First-principles data

formula; symmetry; theory; result
Sr₂Pd; I4/mmm; SevenNet-l3i5 (machine-learned potential); "C44 9.25 GPa; Hill-averaged Poisson ratio 0.318; vL (polycrystal) 3.119 km s⁻¹; polycrystalline shear wave velocity 1.610 km s⁻¹; Debye temperature (elastic) 163.7 K"
K₂HgBr₃Cl; Cm; LDA; V/N 29.7 Å3/atom